Calculated properties

rhombohedral Ga12SnZn6 (R-3m, No. 166) was studied in r²SCAN, where its principal component of the electric field gradient at the zinc site equals -1.11 ×10²¹ V/m², its quadrupole asymmetry parameter for zinc equals 0.45, its Zn NQCC (absolute value) equals 3.28 MHz and its highest-frequency Zn NQR line equals 0.949 MHz.

Within r²SCAN+rVV10, rhombohedral AmFrTe2 (R-3m, No. 166) is found to have a centre of gravity of the occupied Te 5p states with respect to the Fermi energy of -1.70 eV.

Within r²SCAN+U, Cr2P5O16 (P2/c) is found to have a calculated direct band gap deformation potential ∂E_g,dir/∂ln V of 0.43 eV, a logarithmic volume derivative of the magnetic moment of 0.10 and a bulk modulus of 45.2 GPa.

orthorhombic InN2Sr2 (Cmce, No. 64) was studied in r²SCAN, where its ⟨q_Bader⟩(Sr) equals 1.45 e, its ⟨q_Bader⟩(In) equals 0.46 e and its ⟨q_Bader⟩(N) equals -1.68 e.